Calculated properties

double perovskite Tb2NiMnO6 by r2SCAN+U → cell volume per atom 10.9 Å³/atom